## ScRhZn2 (I4/mmm), on the lattice of ScRhCu2
r2SCAN-L results
density of states within about 0.2 eV of the Fermi energy: 0.269 states/eV per atom
average electron speed at the Fermi level: 7.612 10⁵ m/s

## IrNiSi$_{2}$ (Pmc2$_{1}$)
DFT-PBEsol results
density of states within about 0.2 eV of the Fermi energy: 0.340 states/eV per atom
Voigt–Reuss–Hill shear modulus: 78.51 GPa
Hill-averaged Young's modulus: 208.8 GPa
polycrystalline Poisson's ratio ν (Hill average): 0.330
longitudinal wave speed c$_{L}$ in a polycrystal: 5.611 km s⁻¹
transverse elastic wave velocity in the polycrystal: 2.828 km s⁻¹

## Cu2NiAl3 (P4/mmm)
DFT-r2SCAN results
density of states within about 0.2 eV of the Fermi energy: 0.207 states/eV per atom
direction-averaged Drude plasma frequency: 6.465 eV
bare in-plane plasma frequency ω$_{p}$,ab: 6.465 eV
intraband plasma energy for polarisation parallel to the c axis: 6.464 eV
direction-averaged ρλ: 12.48 10⁻¹⁶ Ω m²
(ρλ)_ab: 12.25 10⁻¹⁶ Ω m²

## Nb$_{2}$Pt (I4/mcm)
AM05 results
density of states within about 0.2 eV of the Fermi energy: 0.947 states/eV per atom

## ZrNbCSi (P-3m1), in the ZrNbCGe lattice
WC results
density of states within about 0.2 eV of the Fermi energy: 0.406 states/eV per atom

## Sr$_{3}$Tl$_{2}$As$_{4}$ (C2/m)
DFT-HSE06 results
density of states within about 0.2 eV of the Fermi energy: 0.067 states/eV per atom

## AuSn$_{2}$ (R-3m), [11-20], [0001] shear strain component = +0.75%
rVV10 results
density of states within about 0.2 eV of the Fermi energy: 0.507 states/eV per atom
average electron speed at the Fermi level: 9.381 10⁵ m/s

## Sn$_{3}$Si$_{4}$C$_{3}$ (R3m), (0001) biaxial strain, ε = +3%
r2SCAN+SOC results
remark: doubtful
density of states within about 0.2 eV of the Fermi energy: 0.088 states/eV per atom
strain energy: 17.51 meV/atom